| crystal | system | method | remark | log10 of the equilibrium fractional coverage by the intact molecule at 400 °C, ignoring reactions |
|---|---|---|---|---|
| amorphous SiO2 with 4.1 OH per nm² | MoCl5 adsorbed on a full inhibitor layer of (tert-butyl)(dimethylamino)dimethylsilane (bound by SiMe2(tBu)(NMe2) + H* → SiC6H15* + C2H7N; 2.1 per nm²), 1.45 nm² cell, gas at 10 Pa | transition-state theory on rev-vdW-DF2//r²SCAN+rVV10 | not checked against measurements; one patch of a glass that a learned potential made; the slab has a lower form; with estimated vibrations | -8.6 |